Calculated properties

hexagonal barium iodide
functional: r2SCAN+rVV10
constant-volume specific heat capacity at 298 K: 0.189 J/g·K

ZnCaSbF (#129)
functional: r²SCAN
constant-volume specific heat capacity at 298 K: 0.383 J/g·K

Nb₂Cu₃O₈ (#2)
functional: r²SCAN
constant-volume specific heat capacity at 298 K: 0.490 J/g·K

enargite-type copper thiophosphate
functional: r²SCAN
constant-volume specific heat capacity at 298 K: 0.504 J/g·K